DFT results

Q: What does PBEsol on r2SCAN geometries give for Hf on Ta's site at the coherent twin boundary on (112) in Ta [Im-3m] (after sliding sideways from the ideal structure) (remark: not checked against measurements)?
A: The E_seg at the site nearest the fault plane, negative for binding is -0.132 eV.

Q: What does RPBE on r2SCAN geometries give for interstitial B atom at a coherent twin interface on the (111) plane of rhodium [Fm3̄m] (remark: not checked against measurements)?
A: The defect–fault interaction energy at the energetically preferred fault site, negative if attractive is 0.196 eV and the segregation energy at the lowest-energy site near the fault (negative = bound) is 0.023 eV.

Q: What does PBEsol on r2SCAN geometries give for Si on N's site at the inversion domain boundary of the type IDB* on (10-10) in InN [P63mc] (charge -1) (remark: not checked against measurements)?
A: The E_seg at the site nearest the fault plane, negative for binding is 0.140 eV and the segregation energy at the lowest-energy site near the fault (negative = bound) is -0.005 eV.

Task: estimate the DFT-r2SCAN result for the Li interstitial at a 1SSF(4,2) on (0001) in silicon carbide [P6₃mc] (polytype 6H, Zhdanov numbers along the outward normal of the Si face, net charge +1) (remark: not checked against measurements).
Answer: energy of segregation from the guest's lower-energy side of the polar fault to its preferred site within or next to the fault (negative when bound) 0.000 eV

Task: estimate the DFT-r2SCAN result for V on Al's site at the antiphase boundary on (110) in NiAl [Pm-3m] (with a shift of 1/2[1-11], after sliding sideways from the ideal structure) (remark: not checked against measurements).
Answer: E_seg at the site nearest the fault plane, negative for binding -0.147 eV

Task: estimate the rev-vdW-DF2 result for a single Zn_Si defect in the first atomic layer of Co/Si-terminated CoSi(100) (remark: this method missed its lab check on pure metals).
Answer: impurity segregation energy, E(this site) − E(same site type 4.4 Å deep) -0.25 eV

Task: estimate the HSE06 on r2SCAN geometries (VASP) result for Zr_In at the (111) intrinsic stacking fault in indium antimonide [F4̄3m] (defect charge of +1) (remark: not checked against measurements; uncertain by about 0.005 eV from the potential step across the fault).
Answer: dopant segregation energy at the site closest to the fault plane, taken from the side of the polar fault with the lower dopant energy, negative values meaning segregation is favored -0.102 eV

Task: estimate the RPBE on rescaled rev-vdW-DF2 geometries result for the δ-Ni₂Si(100) slab in which one Si atom 3.1 Å below the Ni-terminated surface is replaced by B (c > a > b cell setting) (remark: the same calculation in rev-vdW-DF2 missed its lab check on pure metals).
Answer: impurity segregation energy, E(this site) − E(same site type 3.5 Å deep) 0.10 eV

Task: estimate the r2SCAN (VASP) result for Bi_Ge at the (111) intrinsic stacking fault in germanium [Fd3̄m] (charge state 0, with its electron or hole retained, as under heavy doping) (remark: not checked against measurements).
Answer: E_seg at the site nearest the fault plane, negative for binding -0.108 eV

Q: What does HSE06 on r2SCAN geometries give for Br on Se's site at the coherent twin boundary on (111) in ZnSe [F-43m] (a rotation twin, charge +1) (remark: not checked against measurements)?
A: The dopant segregation energy at the site closest to the fault plane, taken from the side of the polar fault with the lower dopant energy, negative values meaning segregation is favored is -0.009 eV.

Q: What does r2SCAN (VASP) give for Tl substituting for Si at the I3-type (T2) stacking fault on the (0001) plane of silicon [P6₃/mmc] (defect charge of -1) (remark: not checked against measurements)?
A: The E_seg at the site nearest the fault plane, negative for binding is 0.016 eV.

Q: What does PBEsol on r2SCAN geometries give for Hf on Zr's site at the I2 stacking fault on (0001) in Zr [P63/mmc] (remark: not checked against measurements)?
A: The E_seg at the site nearest the fault plane, negative for binding is 0.016 eV and the segregation energy at the lowest-energy site near the fault (negative = bound) is 0.004 eV.

Q: What does PBEsol on rescaled r2SCAN geometries (VASP) give for N on As's site at the coherent twin boundary on (111) in GaAs [F-43m] (a rotation twin, charge 0) (remark: not checked against measurements)?
A: The E_seg at the site nearest the fault plane, negative for binding is 0.004 eV and the segregation energy at the lowest-energy site near the fault (negative = bound) is 0.004 eV.

Q: What does r2SCAN+rVV10 on rescaled rev-vdW-DF2 geometries give for a single Br-for-Mo substitution 3.1 Å under the terminating Si plane of tetragonal MoSi₂(112) (Br displaced from the lattice site after relaxation) (remark: the same calculation in rev-vdW-DF2 missed its lab check on pure metals; metastable, as a structure with a displaced host atom lies over 1 eV lower; reference state: metastable, as a structure with a displaced host atom lies lower)?
A: The impurity segregation energy, E(this site) − E(same site type 5.0 Å deep) is -1.30 eV.

Q: What does HSE06 on r2SCAN geometries (VASP) give for Ga_C at the (111) intrinsic stacking fault in carbon [Fd3̄m] (defect charge of -1) (remark: not checked against measurements)?
A: The E_seg at the site nearest the fault plane, negative for binding is -0.595 eV.

Q: What does RPBE on r2SCAN geometries give for H_i at the (111) ESF in copper [Fm3̄m] (remark: not checked against measurements)?
A: The defect–fault interaction energy at the energetically preferred fault site, negative if attractive is -0.024 eV.

Q: What does BEEF-vdW on rescaled rev-vdW-DF2 geometries give for C substituted for one Ta atom 0.6 Å beneath the N-terminated (101̄1) surface of ε-TaN (C displaced from the lattice site after relaxation) (remark: the same calculation in rev-vdW-DF2 missed its lab check on pure metals; reference state: metastable, as a structure with a displaced host atom lies over 1 eV lower)?
A: The impurity segregation energy, E(this site) − E(same site type 3.7 Å deep) is -4.67 eV.

Q: What does r2SCAN (VASP) give for Sb on Ga's site at the antiphase boundary on (110) in GaP [F-43m] (after sliding sideways from the ideal structure, charge 0) (remark: not checked against measurements; the reference site may not be converged)?
A: The E_seg at the site nearest the fault plane, negative for binding is -0.731 eV.

Q: What does PBEsol on rescaled r2SCAN geometries (VASP) give for Cu interstitial at the (111) intrinsic stacking fault in indium arsenide [F4̄3m] (defect charge of +1) (remark: not checked against measurements; uncertain by about 0.005 eV from the potential step across the fault)?
A: The minimum segregation energy over sites in the planar fault, for the side of the polar fault on which the defect has the lower energy, negative if bound to the fault is -0.015 eV.

Q: What does r2SCAN+rVV10 on rescaled rev-vdW-DF2 geometries give for Mg_Si in IrSi(011) (Si-terminated, top-plane site) (c > a > b cell setting) (remark: the same calculation in rev-vdW-DF2 missed its lab check on pure metals; reference state: a whole plane shifted sideways, so it may depend on the slab's size)?
A: The impurity segregation energy, E(this site) − E(same site type 4.5 Å deep) is -1.41 eV.

Task: estimate the RPBE on rescaled r2SCAN geometries (VASP) result for Ti_Ru at the (111) intrinsic stacking fault in ruthenium [Fm3̄m] (remark: not checked against measurements).
Answer: E_seg at the site nearest the fault plane, negative for binding 0.140 eV and segregation energy at the lowest-energy site near the fault (negative = bound) -0.062 eV

Task: estimate the r2SCAN (VASP) result for Sn_Al at the (111) intrinsic stacking fault in aluminum [Fm3̄m] (remark: not checked against measurements).
Answer: E_seg at the site nearest the fault plane, negative for binding -0.075 eV

Task: estimate the PBEsol on r2SCAN geometries result for B on Ga's site at the intrinsic stacking fault on (111) in GaSb [F-43m] (charge 0) (remark: not checked against measurements).
Answer: E_seg at the site nearest the fault plane, negative for binding 0.021 eV and segregation energy at the lowest-energy site near the fault (negative = bound) -0.010 eV

Q: What does DFT-r2SCAN give for As on Te's site at the coherent twin boundary on (111) in ZnTe [F-43m] (a rotation twin, charge -1) (remark: not checked against measurements)?
A: The dopant segregation energy at the site closest to the fault plane, taken from the side of the polar fault with the lower dopant energy, negative values meaning segregation is favored is 0.026 eV and the dopant segregation energy at the most favorable site near the fault, taken from the side of the polar fault with the lower dopant energy, negative values meaning segregation is favored is 0.001 eV.

Q: What does PBEsol on r2SCAN geometries give for P substituting for N at the I2 intrinsic stacking fault on (0001) in gallium nitride [P6₃mc] (defect charge of 0) (remark: not checked against measurements)?
A: The E_seg at the site nearest the fault plane, negative for binding is -0.074 eV.

Task: estimate the RPBE on rescaled rev-vdW-DF2 geometries result for As in place of one Rh atom 0.8 Å below the Si-terminated MnP-type RhSi(011) surface (axes b < a < c, As relaxes off the site) (remark: the same calculation in rev-vdW-DF2 missed its lab check on pure metals; metastable, as the impurity lies lower away from the site; reference state: a whole plane shifted sideways, so it may depend on the slab's size).
Answer: impurity segregation energy, E(this site) − E(same site type 3.3 Å deep) -1.16 eV

Q: What does HSE06 on r2SCAN geometries give for Zn on Cd's site at the I2 stacking fault on (0001) in CdS [P63mc] (charge 0) (remark: not checked against measurements)?
A: The E_seg at the site nearest the fault plane, negative for binding is 0.000 eV and the segregation energy at the lowest-energy site near the fault (negative = bound) is -0.004 eV.

Task: estimate the BEEF-vdW on rescaled rev-vdW-DF2 geometries result for the NiSi(111) slab with one Hf atom substituted at the Ni site 0.3 Å below its Ni/Si-terminated surface (cell edges b₀ < a₀ < c₀, Hf sits off the site in the optimized structure) (remark: the same calculation in rev-vdW-DF2 missed its lab check on pure metals; reference state: metastable, as a structure with a displaced host atom lies lower).
Answer: impurity segregation energy, E(this site) − E(same site type 4.0 Å deep) -1.55 eV

Q: What does HSE06 on r2SCAN geometries give for Sc_Zn at the (101̄0) IDB* inversion domain boundary in zinc oxide [P6₃mc] (defect charge of +1) (remark: not checked against measurements)?
A: The E_seg at the site nearest the fault plane, negative for binding is 0.011 eV and the segregation energy at the lowest-energy site near the fault (negative = bound) is -0.063 eV.

Q: What does DFT-r2SCAN give for S substituting for Ir at the unstable stacking fault for 1/6[112̄] slip on (111) in iridium [Fm3̄m] (remark: not checked against measurements; a lower structure may be missing)?
A: The E_seg at the site nearest the fault plane, negative for binding is -0.594 eV and the Δγ per 1% of sites (dilute random solution estimate) is -43.9 mJ/m².

Task: estimate the PBEsol on r2SCAN geometries result for Co_Pt at the (111) intrinsic stacking fault in platinum [Fm3̄m] (remark: not checked against measurements).
Answer: E_seg at the site nearest the fault plane, negative for binding 0.046 eV and segregation energy at the lowest-energy site near the fault (negative = bound) -0.022 eV

Q: What does RPBE on r2SCAN geometries give for Cr_Ag at the (111) intrinsic stacking fault in silver [Fm3̄m] (remark: not checked against measurements)?
A: The E_seg at the site nearest the fault plane, negative for binding is 0.006 eV and the segregation energy at the lowest-energy site near the fault (negative = bound) is 0.001 eV.